First-principles data

ordered ZnS0.5Se0.5 [P6_3mc, No. 186]; PBE0; calculated lowest direct band-gap energy E_dir: 3.321 eV